DFT results

Q: What does hybrid DFT (HSE06) give for BaMgAl2Si (Imm2) (remark: doubtful: it includes the strain energy of another functional's geometry)?
A: The ΔE$_f$ is -0.29 eV/atom.

Q: What does r²SCAN+D3(BJ) give for monoclinic Se$_2$PtS$_6$ (C2/m)?
A: The ΔE$_f$ is -0.01 eV/atom.

Q: What does PET-OMAD-S (machine-learned potential) give for Cu3Au2Sn (C2/m)?
A: The ΔE$_f$ is -0.03 eV/atom.

Q: What does PET-OMat-S (machine-learned potential) give for tetragonal SnAg$_2$Ca (P4/mmm)?
A: The ΔE$_f$ is -0.26 eV/atom.